DFT results

[HSE06 (partly with r2SCAN force constants) + T-matrix and Boltzmann transport] 4H-silicon carbide [P63mc, No. 186], H_C defect, polytype 4H, site C(k), defect charge +1, H off-site after relaxation, free-carrier scattering excluded, directional avg. (remark: the same calculation in r2SCAN missed its lab check on dopants that give free carriers; the defect's scattering is probably a little low; rough, as it's largely extrapolated to long waves; from a small supercell, whose images affect the defect strongly; rough, as an atom is too loosely held to be harmonic): phonon heat conductivity for 1 × 10²¹ defects per cubic centimeter at 300 K = 38.7 W m⁻¹ K⁻¹
[r2SCAN + T-matrix and Boltzmann transport] corundum (aluminum oxide), N_O defect, charge state -1, free-carrier scattering neglected, defect concentration 1 × 10²⁰ cm⁻³, directionally averaged (remark: this method missed its lab check on dopants that give free carriers): LTC at 300 K with the defect modelled solely by its mass difference ΔM = 39.5 W m⁻¹ K⁻¹
[r2SCAN + T-matrix and Boltzmann transport] wurtzite AlN [P63mc], B on Al's site, neutral, averaged over directions (remark: this method missed its lab check): lattice thermal conductivity at 300 K for a defect concentration of 1 × 10¹⁷ cm⁻³ = 344 W m⁻¹ K⁻¹, phononic thermal conductivity at 300 K with 1 × 10¹⁸ defects per cubic centimeter = 343 W m⁻¹ K⁻¹, phonon contribution to the thermal conductivity at 300 K with 1 × 10¹⁹ defects per cm³ = 331 W m⁻¹ K⁻¹, lattice contribution to the thermal conductivity at 300 K with 1 × 10²⁰ defects per cm³ = 260 W m⁻¹ K⁻¹, phonon heat conductivity for 1 × 10²¹ defects per cubic centimeter at 300 K = 135 W m⁻¹ K⁻¹
[r2SCAN + T-matrix and Boltzmann transport] ZnInGaO4 (indium gallium zinc oxide) [R3m, No. 160], Zr_Ga defect, ordered approximant, net defect charge +1 e, 1×10²⁶ defects/m³, e-ph scattering omitted (remark: this method missed its lab check on dopants that give free carriers; the defect's scattering is probably a little low; the real, disordered material conducts heat much less well): κ_L (⊥ c, 300 K) = 25.7 W m⁻¹ K⁻¹, c-axis lattice thermal conductivity κ_L at 300 K = 19.0 W m⁻¹ K⁻¹